{"compound": "La6Pd2Ga", "space_group": "Immm", "method": "r²SCAN", "nearest-neighbour La–Pd distance [angstrom]": 2.86, "nearest-neighbour Pd–Ga distance [angstrom]": 3.18, "nearest-neighbour La–Ga distance [angstrom]": 3.26}
{"compound": "CoNi14Ga", "space_group": "Amm2, #38", "method": "r²SCAN", "Ni–Ni nearest-neighbor distance [angstrom]": 2.45, "nearest-neighbour Co–Ni distance [angstrom]": 2.46, "nearest-neighbour Ni–Ga distance [angstrom]": 2.47}
{"compound": "Ni2Rh3Pt", "space_group": "C2/m, #12", "method": "r²SCAN", "nearest-neighbour Ni–Pt distance [angstrom]": 2.55, "nearest-neighbour Ni–Rh distance [angstrom]": 2.58, "Rh–Rh nearest-neighbor distance [angstrom]": 2.62}
{"compound": "BaSnAs", "space_group": "P4/nmm, #129", "method": "r²SCAN+rVV10", "nearest-neighbour Sn–As distance [angstrom]": 2.54, "nearest-neighbour Ba–As distance [angstrom]": 3.28}
{"compound": "C16H14Br2N2O2", "space_group": "P21/c, #14", "method": "r²SCAN+rVV10", "nearest-neighbour H–N distance [angstrom]": 1.02, "nearest-neighbour C–H distance [angstrom]": 1.08, "nearest-neighbour C–O distance [angstrom]": 1.23, "C–C nearest-neighbor distance [angstrom]": 1.39, "nearest-neighbour C–Br distance [angstrom]": 1.90}
{"compound": "MgPt2", "space_group": "I41/amd, #141", "method": "r²SCAN", "nearest-neighbour Mg–Pt distance [angstrom]": 2.70, "Pt–Pt nearest-neighbor distance [angstrom]": 2.77}
{"compound": "AgIn(BF4)2", "space_group": "P-3", "method": "r²SCAN", "nearest-neighbour B–F distance [angstrom]": 1.40, "nearest-neighbour Ag–F distance [angstrom]": 2.47, "nearest-neighbour In–F distance [angstrom]": 2.96}
{"compound": "Ag3UCl2F6", "space_group": "C2/m, #12", "method": "r²SCAN+U", "nearest-neighbour U–F distance [angstrom]": 2.08, "nearest-neighbour Ag–Cl distance [angstrom]": 2.46}
{"compound": "ordered Sr0.5Ca0.5AuZn", "space_group": "P-3m1, #164", "method": "r²SCAN", "nearest-neighbour Au–Zn distance [angstrom]": 2.61, "nearest-neighbour Ca–Zn distance [angstrom]": 3.16, "nearest-neighbour Sr–Au distance [angstrom]": 3.40}
{"compound": "NaEuAlH6", "space_group": "F-43m", "method": "r²SCAN", "nearest-neighbour Al–H distance [angstrom]": 1.73, "nearest-neighbour Eu–H distance [angstrom]": 2.58, "nearest-neighbour Na–H distance [angstrom]": 2.58}
{"compound": "Ti2Rh5P", "space_group": "Pbam, #55", "method": "r²SCAN", "nearest-neighbour Rh–P distance [angstrom]": 2.42, "nearest-neighbour Ti–Rh distance [angstrom]": 2.57}
{"compound": "Sb4(P2Se6)3", "space_group": "P21/c, #14", "method": "r²SCAN+rVV10", "nearest-neighbour P–Se distance [angstrom]": 2.15, "nearest-neighbour Sb–Se distance [angstrom]": 2.65}
{"compound": "AcPdAs", "space_group": "P63/mmc", "method": "r²SCAN", "nearest-neighbour Pd–As distance [angstrom]": 2.59, "nearest-neighbour Ac–As distance [angstrom]": 3.32}
{"compound": "Sc3HfGa4", "space_group": "Pmma", "method": "r²SCAN", "nearest-neighbour Sc–Ga distance [angstrom]": 2.87, "nearest-neighbour Hf–Ga distance [angstrom]": 2.90}
{"compound": "Ca2Zn6Si3", "space_group": "P-62m", "method": "r²SCAN", "nearest-neighbour Zn–Si distance [angstrom]": 2.42, "nearest-neighbour Ca–Si distance [angstrom]": 3.14}
{"compound": "CdTa(BF4)F6", "space_group": "P21/c", "method": "r²SCAN", "nearest-neighbour B–F distance [angstrom]": 1.40, "nearest-neighbour Ta–F distance [angstrom]": 1.86, "nearest-neighbour Cd–F distance [angstrom]": 2.28}
{"compound": "Ba6Pd2As", "space_group": "C2/m, #12", "method": "r²SCAN+rVV10", "nearest-neighbour Ba–Pd distance [angstrom]": 3.12, "nearest-neighbour Ba–As distance [angstrom]": 3.21}
{"compound": "Ca3AgGa3Ge2", "space_group": "P-62m", "method": "r²SCAN", "nearest-neighbour Ga–Ge distance [angstrom]": 2.72, "nearest-neighbour Ag–Ga distance [angstrom]": 2.79, "nearest-neighbour Ca–Ag distance [angstrom]": 2.99}
{"compound": "TiPtAl", "space_group": "P-62m", "method": "r²SCAN", "nearest-neighbour Pt–Al distance [angstrom]": 2.53, "nearest-neighbour Ti–Pt distance [angstrom]": 2.73}
{"compound": "Ti6MoIr5", "space_group": "Cmmm", "method": "r²SCAN", "nearest-neighbour Ti–Ir distance [angstrom]": 2.66, "nearest-neighbour Ti–Mo distance [angstrom]": 2.66}
{"compound": "C8H12Br2N5ORe", "space_group": "P-1, #2", "method": "r²SCAN+rVV10", "nearest-neighbour C–H distance [angstrom]": 1.09, "nearest-neighbour C–N distance [angstrom]": 1.15, "nearest-neighbour O–N distance [angstrom]": 1.19, "nearest-neighbour Re–N distance [angstrom]": 1.75, "nearest-neighbour Re–Br distance [angstrom]": 2.58}
{"compound": "Na6CuF8", "space_group": "I4/mmm", "method": "r²SCAN", "nearest-neighbour Cu–F distance [angstrom]": 1.94, "nearest-neighbour Na–F distance [angstrom]": 2.28}
{"compound": "SrCo2V2O8", "space_group": "I41cd", "method": "r²SCAN+U", "nearest-neighbour V–O distance [angstrom]": 1.68, "nearest-neighbour Co–O distance [angstrom]": 2.04, "nearest-neighbour Sr–O distance [angstrom]": 2.61}
{"compound": "CaY2Te4", "space_group": "Cmcm, #63", "method": "r²SCAN+rVV10", "nearest-neighbour Y–Te distance [angstrom]": 3.00, "nearest-neighbour Ca–Te distance [angstrom]": 3.12}